1. Ba2SrFe2PbO9 (P-3m1, No. 164): r2SCAN meta-GGA (remark: doubtful: the cell and its end members may not have kept one structure) mixing enthalpy with respect to P-3m1 Ba3Fe2PbO9 and P-3m1 Sr3Fe2PbO9 -1.658 meV atom⁻¹